amorphous In-Ga-Zn oxide (In:Ga:Zn = 1:3:2), Zn atom (bonded to 4 O; 2.44 Å from the defect) at interstitial H (charge +1; as a hydroxyl; nearest metals Ga at 2.3 Å, Zn at 2.4 Å, Ga at 3.3 Å, Zn at 3.3 Å and Zn at 3.4 Å) by DFT-r2SCAN (remark: such values missed their lab check; a learned potential made the glass) → electric quadrupole interaction constant C_Q(⁶⁷Zn) 26.8 MHz, quadrupolar asymmetry 0.50
GaN, Cd_Ga defect, total spin moment of 1 μB in the 0 charge state and 0 μB in the -1 charge state by DD-r2SCAN → trap level E_t − E_v (0/−1) 0.72 eV, trap depth E_c − E_t (0/−1) 2.97 eV [experiment: GaN (P63mc): defect level above the valence band 0.5 eV (for Cd, acceptor, approximate, from broad PL band assuming conduction band to acceptor recombination, photoluminescence), defect level above the valence band 550 meV (for Cd, acceptor)]
elementary step Mo(cyclo[C(CH₂CH₂)CHCHCHCH])(ads) → Mo(ads) + cyclo[C(CH₂CH₂)CHCHCHCH](ads) on the Mo(110) surface by harmonic transition-state theory on RPBE//rev-vdW-DF2 (remark: the barrier may be far too high, as the path may not begin at the reactant's lowest pose; DFT didn't follow the whole path) → log10(k_f/s⁻¹) at 200 °C 5.9, log10(k_f/s⁻¹) at 300 °C 7.2, log10(k_f/s⁻¹) at 400 °C 8.1, log10 of the reverse rate coefficient in s⁻¹ per surface site at 300 °C, for unit coverages of the reacting species 4.7
quartz (SiO₂) in P3₂21, trigonal, nearest-neighbor Al_Si–V_O pair, charge 0, spin 1/2, about C1 symmetry, nucleus: O with 1 Si at 1.60 Å and 1 Al at 1.69 Å, 3.93 Å from the atom with the most spin by DFT-HSE06 (remark: this charge is never the stable one) → isotropic hyperfine interaction with the oxygen-17 nucleus -14.1 MHz, b(¹⁷O) in A∥ = a + 2b -2.27 MHz, ¹⁷O quadrupolar coupling constant C_Q -4.02 MHz, η_EFG 0.16, site spin magnetisation (Voronoi-cell integration) 0.017 electrons, N_s↑ − N_s↓ in the atom's PAW sphere 0.002 electrons
MoP in P-6m2, free-standing 1.58 nm diameter [2-1-10] nanowire, 44 atoms per repeat, as Mo22P22 by PBEsol on rescaled r2SCAN geometries (remark: not checked against measurements) → E − E_bulk per atom at 0 K 0.599 eV per atom, excess energy per unit nominal surface area at 0 K 2.67 J/m²
a-InGaZnO₄ (cooled at 3 K/ps) with interstitial H, simulation cell of 168 atoms, sample ID 1, Fermi level at the conduction band bottom, energies vs. ½H₂ by HSE06 (relaxed in HSE06) (remark: a learned potential made the glass; not checked against measurements) → E_f at the most stable site (q = +1) -1.02 eV, formation energy at the most stable site in charge state -1 (hydride only at charge -1) 0.85 eV
hydroxylated m-HfO₂(1̄11) slab with 2.3 singly coordinated and 2.3 bridge-bonded OH groups per nm² of surface, C atom (bonded to 2 H and 2 C) of intact adsorbed EtCOOH, coverage 0.76 × 10¹⁴ cm⁻² by HSE06 ΔSCF on r2SCAN+rVV10 geometries (remark: its lab check passed, but had no case like this; at best metastable, as a reacted form is lower) → C 1s XPS peak position on a binding-energy scale zeroed at the adsorbate-free surface's vacuum level and calibrated with one measured line 290.86 eV
monoclinic ZrO2 in P21/c, La on Zr's site, charge +2, spin 3/2, about C1 symmetry, nucleus: O with 1 O at 2.10 Å and 4 Zr at 2.22 to 2.45 Å, 7.07 Å from the atom with the most spin by r2SCAN on HSE06 geometries (remark: a lower, rearranged state exists; in a test radical the isotropic part was over 25% off the all-electron value) → isotropic hyperfine interaction with the oxygen-17 nucleus -30.4 MHz, b(¹⁷O) in A∥ = a + 2b -23.1 MHz
TeOF₄ → TeF₄ + O (gas phase) by r2SCAN-D4//ωB97X-D3(BJ) (remark: not checked against measurements) → BDE at 0 K 1.90 eV
polar orthorhombic (Pca21) Hf0.5Zr0.5O2, (111) film at +1% biaxial strain, one quasi-random Hf16Zr16O64 cell, uniform polarization reversal with the polar and spacer layers swapping roles by DFT-r2SCAN (remark: the same calculation in r2SCAN+rVV10 missed its lab check; another path to the same state is lower; real films switch at far lower fields) → intrinsic coercive field for forward switching, from the steepest slope of the energy path 12.9 MV/cm, backward-switching intrinsic E_c, from the steepest gradient of the energy–polarization path 12.9 MV/cm
GaAl₇N₈ in Cm, monoclinic, W_Ga defect, chemically ordered alloy by r2SCAN with HSE06 band edges → ZPL energy for electron capture by the +2 charge state 2.96 eV, d_FC (electron capture, initial charge state +2) 0.67 eV, mean energy of the phonons coupled to electron capture by a center of charge +2 92 meV, lower limit of the Huang-Rhys parameter for electron capture at q = +2 7.3, classical activation energy for non-radiative electron capture by a centre of charge +2 1.95 eV, 300 K emission peak width (FWHM) for capture of a CBM electron by the +2 charge state 0.60 eV
Si vacancy on the Ca/Si-terminated (001) surface of CrB-type CaSi, without surface reconstruction by DFT-PBEsol (remark: not checked against measurements; this ideal face wouldn't be stable in equilibrium) → effective formation energy with chemical potentials set by the stoichiometric bulk crystal at 300 °C 0.03 eV